Calculated properties

## GdSnO (P4/nmm)
r2SCAN meta-GGA results
nearest-neighbour bond length d(Gd–O): 2.27 angstrom
nearest-neighbour Sn–Sn distance: 3.07 angstrom